First-principles data

Mg2In3CrS8 (R-3m, #166) / HSE06 / calculated band gap: 2.58 eV
Rb2SeOF4 (Cmcm) / r2SCAN / mean Bader charge (Rb): 0.92 e / mean Bader charge (Se): 2.21 e / mean Bader charge (O): -1.10 e / mean Bader charge (F): -0.73 e